CuPtCo2O4 (P2/m, monoclinic) by OFR2 (remark: doubtful: it includes the strain energy of another functional's geometry) → energy of mixing from PtCoO2 and CuCoO2 in the R-3m structure 23.74 meV/atom
Cu3PtCo4O8 (R-3m, rhombohedral) by PBEsol → energy of mixing from PtCoO2 and CuCoO2 in the R-3m structure 26.64 meV/atom